First-principles data

| Compound | Space group | Case | experiment | Method | Result |
|---|---|---|---|---|---|
| LaCuAgIn intermetallic | F-43m | - | - | r2SCAN | intensity reflection coefficient at 450 nm 37 %; intensity reflection coefficient at 550 nm 58 %; intensity reflection coefficient at 633 nm 68 %; intensity reflection coefficient at 650 nm 69 % |
| C₇H₈O₂S₂ | P2₁/c | - | - | r²SCAN+rVV10 | DOS effective mass m_d* of the conduction band 7.5 m_0; effective density of states in the conduction band at room temperature 5.1e+20 cm^-3; energy of the next conduction band above the lowest one 0.00 eV; effective mass of a hole (m*_h) 1.8 m_0; valence-band density-of-states effective mass 1.8 m_0; hole effective density of states (Nv) at room temperature 6.3e+19 cm^-3 |
| Ca₂NiIrO₆ (calcium nickel iridium oxide) | C2/m | - | - | r²SCAN+U | modulus of rigidity 54.7 GPa; E 147 GPa; lateral contraction ratio ν 0.34; ρ 6.21 g/cm³; bulk modulus (K) 153 GPa; universal anisotropy index A^U 0.83 |
| CaSO₃ | Ama2 | - | - | r2SCAN | modulus of rigidity 27.4 GPa; E 72.5 GPa; lateral contraction ratio ν 0.32; ρ 2.86 g/cm³; bulk modulus (K) 66.9 GPa; universal anisotropy index A^U 0.63 |
| CaAu₂BiSb (calcium gold bismuth antimonide) | P2₁/m | - | - | r²SCAN+rVV10 | small-sphere absorption in water over the 400–700 nm range 14 μm²/μm³; small-sphere absorption in water over the 700–1350 nm range 4.1 μm²/μm³ |
| K(H₂SeO₃)(HSeO₃) | P2₁/c | - | K(H2SeO3)(HSeO3) (Pbcn): formation enthalpy -1329.1 kJ/mol (polycrystal, 298.15 K, solution calorimetry) | r²SCAN+rVV10 | ΔE_f -1.14 eV per atom |
| CoMnCr₄S₈ (cobalt manganese chromium sulfide) | F-43m | - | - | r2SCAN | Co–S nearest-neighbor distance 2.30 angstrom; Mn–S nearest-neighbor distance 2.36 angstrom; Cr–S nearest-neighbor distance 2.41 angstrom |
| Sr₂CaF₆ (strontium calcium fluoride) | Immm | - | - | r²SCAN shifted to the HSE06 gap | direct optical absorption onset E_onset at 1 μm⁻¹ 9.27 eV; theoretical absorption onset relative to the band gap 0.20 eV; direct optical absorption onset E_onset at 10 μm⁻¹ 9.79 eV; α_dir(589 nm) 0.00 per μm; ideal PCE at 0.5 μm absorber thickness (direct transitions only) 0.0 % |
| kiddcreekite (Cu₆SnWS₈) | - | Sn-119 Mossbauer data | - | r2SCAN | Sn isomer shift δ (vs. CaSnO₃ or SnO₂) 1.61 mm/s; Mössbauer quadrupole splitting of tin 0.00 mm/s |
| GeVMoO6 | Pc | - | - | r²SCAN+U | E_hull 16 meV/atom; ρ 5.69 g/cm³ |
| Co(O2)F2 | P2/c | - | - | r²SCAN+U+rVV10 | average QTAIM charge of Co 1.54 e; average QTAIM charge of O 0.00 e; average QTAIM charge of F -0.77 e |
| La₃Ga₄Al₇ intermetallic | C2/m | - | - | r2SCAN | La 5d projected DOS at the Fermi level (states/eV per La atom) 0.32; La 4f projected DOS at the Fermi level (states/eV per La atom) 0.096; Ga 4s projected DOS at the Fermi level (states/eV per Ga atom) 0.046; Ga 4p projected DOS at the Fermi level (states/eV per Ga atom) 0.15; Al 3p projected DOS at the Fermi level (states/eV per Al atom) 0.14 |
| Mg3Ni2Si | Fd-3m | - | - | r2SCAN | imaginary part of the dielectric constant due to interband transitions at 3 eV 14; imaginary part of the dielectric constant due to interband transitions at 5 eV 5.8 |
| Ni₃OF₅ | Pmn2₁ | - | - | r²SCAN+U | modulus of rigidity 43.9 GPa; E 117 GPa; lateral contraction ratio ν 0.34; ρ 4.80 g/cm³; bulk modulus (K) 120 GPa; universal anisotropy index A^U 2.9 |
| V₂CuAl intermetallic | P2₁/m | - | - | r2SCAN | average QTAIM charge of V 0.24 e; average QTAIM charge of Cu -1.25 e; average QTAIM charge of Al 0.78 e |
| Y6CoIr | Pmc21 | - | - | r2SCAN | DOS(E_F) (with SOC) 0.94 per eV per atom; spin-orbit-corrected cohesive energy E_coh 4.75 eV per atom |